zircon-type CeSiO4, (110) surface, film 4.9 angstroms in thickness by DFT-HSE06 => conduction band minimum below the vacuum level 4.97 eV
Sc4RhInGa2 in R-3m, (11-20) surface, film 4.7 angstroms in thickness by DFT-HSE06 => computed bandgap energy 0.00 eV
ZnAs2 in P4_32_12, Al on the Zn site (AlZn), 1-in-16 replacement by DFT-HSE06 => computed widest band gap in the vicinity of the Fermi level 1.478 eV, computed HOMO-LUMO gap 0.000 eV [experimental value: undoped ZnAs2 (P21/c): band gap = 0.9 eV (298 K)]
Ta2Co6B in Fm-3m by DFT-PBEsol => bulk modulus K 276 GPa